Computed values

Task: estimate the PET-OMAD-S (machine-learned potential) result for HfTiNi2Sn2 [P-4m2].
Answer: arithmetic mean of the Voigt and Reuss shear moduli 69.27 GPa, E_Hill 175.8 GPa, highest phonon frequency at q = 0 for the cell used in the calculation 250.5 cm-1, excess enthalpy over a mechanical mixture of F-43m HfNiSn and F-43m TiNiSn 9.404 meV per atom, Poisson's ratio (Hill) 0.269 and longitudinal wave speed c_L in a polycrystal 4.905 km/s